First-principles data

PET-MAD-S 1.6 (machine-learned potential) gives Ti4GaSn (P-6m2) an E_f of -0.41 eV atom⁻¹.

PBEsol gives HfWTi2Si4 (Pmm2) a K0 of 158 GPa.

PBEsol predicts that Cd2La3In intermetallic (P4/mmm) (remark: without LO-TO splitting) has a highest optical phonon frequency at Γ of 105 cm^-1.

PET-MAD-S 1.6 (machine-learned potential) gives Sr3PbTe4 (Pmmm) an E_f of -1.67 eV atom⁻¹.

rev-vdW-DF2 gives Te2P2Se (R-3m) a modulus of rigidity (Hill average) of 26.86 GPa, an aggregate Young's modulus Y (VRH) of 66.10 GPa, a C11 of 114.4 GPa, a C12 of 24.69 GPa and a C13 of 21.39 GPa.

HSE06 predicts that EuNiZnAl2 intermetallic (Fmm2) has a computed bandgap energy of 0.00 eV.

r²SCAN predicts that Cs2SeCl4Br2 (I4/mmm) has an atomic volume of 32.8 A^3/atom.

WC gives BaLiCu2 (R3m) a density of states within about 0.2 eV of the Fermi energy of 0.677 states/eV per atom and an average electron speed at the Fermi level of 3.132 10⁵ m/s.

r²SCAN gives LiBO2 (I-42d) a static relative permittivity of 7.7.

PET-MAD-S 1.6 (machine-learned potential) gives YBaSe2F (P4/mmm) a modulus of rigidity (Hill average) of 32.22 GPa, an aggregate Young's modulus Y (VRH) of 81.55 GPa, a C11 of 122.3 GPa, a C12 of 30.96 GPa, a C13 of 15.62 GPa and a C33 of 153.2 GPa.

PBEsol predicts that VRuPtAu intermetallic (Pmmm) (+3% isotropic strain within the (100) plane) has a lowest zone-centre optic mode frequency (negative when imaginary) of -69.28 cm^-1.

PBEsol gives ZrSrP2O8 (C2/m) (cell parameters taken from SrZrAs2O8) a computed minimum direct energy gap of 3.886 eV.